Q: What does LAK give for orthorhombic LaTiO₃ (#62) (ε_biax = +1.5% in the (001) plane) (remark: doubtful: the average over energy may be far from the value at the Fermi level itself, and can even change the other way)?
A: The density of states within about 0.4 eV of the Fermi level is 0.442 states/eV per atom.

Q: What does TPSS give for RuIr₃Si₈ (#65)?
A: The density of states within about 0.4 eV of the Fermi level is 0.424 states/eV per atom.

Q: What does GFN1-xTB (tight binding) give for NbMo₃S₈ (#25) (+2.4% biaxial (010) strain at constant perpendicular cell length) (remark: doubtful: it relaxed to a cell whose proportions differ from the given one's by over 8%)?
A: The density of states within about 0.4 eV of the Fermi level is 0.331 states/eV per atom, the energy relative to the unstrained cell is 11.08 meV/atom and the mean in-plane stress, positive in tension is 3.892 GPa.

Q: What does DFT (PBEsol) give for Ca₂Ni₆P₅ (#139) (+1.5% uniaxial strain parallel to [001])?
A: The density of states within about 0.4 eV of the Fermi level is 0.561 states/eV per atom, the energy relative to the unstrained cell is 1.768 meV/atom and the uniaxial stress, positive in tension is 2.792 GPa.

Q: What does r²SCAN+rVV10 give for Zr2SSe2Te (P3m1) (+2% uniaxial strain along [1-100], other dimensions held)?
A: The density of states within about 0.4 eV of the Fermi level is 0.319 states/eV per atom.

Q: What does DFT (PBE) give for HfWC₂ (#123)?
A: The density of states within about 0.4 eV of the Fermi level is 0.361 states/eV per atom.

Task: estimate the DFT-LDA result for CoNiSi₄ (#12) (ε_biax = -4.5% in the (010) plane).
Answer: density of states within about 0.4 eV of the Fermi level 0.203 states/eV per atom, energy relative to the unstrained cell 64.09 meV/atom and mean in-plane stress, positive in tension -20.19 GPa

Task: estimate the vdW-DF-cx result for HfCoPt₆ (#123).
Answer: density of states within about 0.4 eV of the Fermi level 1.051 states/eV per atom and largest spin moment on one atom 2.110 μB

Q: What does DFT (PBE) give for Sr3ZrMoO7 (I4mm) (on the lattice of Sr3TiMoO7)?
A: The density of states within about 0.4 eV of the Fermi level is 0.221 states/eV per atom.

Q: What does DFT (PBEsol) give for PbGe₁₅ (#156)?
A: The density of states within about 0.4 eV of the Fermi level is 0.113 states/eV per atom.

Task: estimate the r2SCAN meta-GGA result for Al₃Ga₃N₄As₂ (#38).
Answer: density of states within about 0.4 eV of the Fermi level 0.212 states/eV per atom

Q: What does r2SCAN meta-GGA give for InBi (#129)?
A: The density of states within about 0.4 eV of the Fermi level is 0.303 states/eV per atom.

Task: estimate the revTPSS result for HfNb2N3 (P2/m) (at 10 GPa).
Answer: density of states within about 0.4 eV of the Fermi level 0.389 states/eV per atom

Task: estimate the DFT (PBE) result for VW₂MoSe₈ (#156).
Answer: density of states within about 0.4 eV of the Fermi level 0.159 states/eV per atom, spin polarisation near the Fermi level -25.77 % and largest spin moment on one atom 1.187 μB

Q: What does revPBE+D3 give for AlBN₂ (#156) (remark: doubtful)?
A: The density of states within about 0.4 eV of the Fermi level is 0.241 states/eV per atom.

Q: What does DFT (PBE) give for BaAu4S6 (R-3m) (remark: doubtful)?
A: The density of states within about 0.4 eV of the Fermi level is 0.552 states/eV per atom.